Crystal; Case; Functional; Remark; log10 of the site-normalised net rate (s⁻¹) at 150 °C, parallel reactions not considered; log10 of the site-normalised net rate (s⁻¹) at 250 °C, parallel reactions not considered; log10 of the site-normalised net rate (s⁻¹) at 350 °C, parallel reactions not considered
a-SiO2 with a surface OH coverage of 4.1 per nm²; "reaction O-H* + Mo(cht)(CO)3 → O-Mo(CO)3(cht·H)* (Mo(cht)(CO)3 = tricarbonyl(cycloheptatriene)molybdenum) at a full inhibitor layer of acetic acid (bound by AcOH + OH* → C2H3O2* + H2O; 3.4 per nm²), 1.45 nm² supercell, gas pressure 10 Pa"; transition-state theory on HSE06-D3(BJ)//r²SCAN+rVV10; "not checked against measurements; one patch of a glass that a learned potential made; the product can fall back, so it assumes a further step that takes 1 s; the slab has a lower form; with estimated vibrations"; -26.9; -24.5; -22.8